Simulation summary

crystal	case	functional	remark	quadrupole coupling C_Q of ¹⁷O [MHz]
glassy InGaZnO4	O atom (bonded to 2 In and 1 Ga; 3.85 Å from the defect) at an O vacancy (charge +2; the missing O was bonded to 3 In and 1 Ga; nearest metals In at 2.1 Å, Ga at 2.3 Å, In at 2.5 Å, In at 3.0 Å and Ga at 3.3 Å)	LAK on r2SCAN geometries	such values missed their lab check; a learned potential made the glass; includes a lasting rearrangement of the glass	3.72